* bare (110)-oriented tantalum surface, ordered monolayer of the amine C8H19N (R-NH2 → RNH2*, R = octyl), areal density 3.72 nm⁻², 2-molecule supercell: optB88-vdW on rev-vdW-DF2 geometries (remark: not checked against measurements; noisy by about 0.05 eV) work function of the uncoated surface 4.99 eV
* •N≡Si2Ga dangling bond with an added F, near the interface of Si3N4 on polar-face Al0.25Ga0.75N, 1.1 Å deep in a-Si3N4 beyond interface no. 1 (metal-polar Al0.25Ga0.75N(0001)): HISS (remark: one site in one model; the site was built around H, so may be tight; a lower structure may be missing; the passivant doesn't stay bonded at the defect; the defect moves or rebonds away from this site; not checked against measurements) binding energy (positive if bound) relative to a free F atom (charge -1 before and after) 1.19 eV, binding energy (positive if bound) relative to a free F atom (Fermi level at mid-gap of Al0.25Ga0.75N) 1.19 eV, binding energy (positive if bound) relative to a free F atom (Fermi level at the CBM of Al0.25Ga0.75N) 2.93 eV
* β-Si3N4(0001) with 6.0 NH2 and 6.0 NH per nm², band of the antisymmetric Si-Cl stretch of Cl bonded to Si (one mode per cell) at the reacting site after the step N-H* + SiHCl3 → N-SiHCl2* + HCl, 1.5 nm² cell: r²SCAN+rVV10 (remark: the product may have lower forms) mean length of the stretching bonds 2.057 Å, Cartesian force constant between the bond's two atoms (along the bond) 13.6 eV/Å²
* zinc-blende GaAs (F-43m), point defect Ta(Ga), charge 0, spin 1, about Td symmetry, nucleus: As with 4 Ga at 2.45 to 2.46 Å, 6.2 Å from the atom with the most spin, mean of 12 alike: DD-PBE0 on HSE06 geometries (remark: the isotropic part lacks core polarization) isotropic ⁷⁵As hyperfine coupling a 5.14 MHz, axial ⁷⁵As hyperfine coupling b (A∥ = a + 2b) 0.49 MHz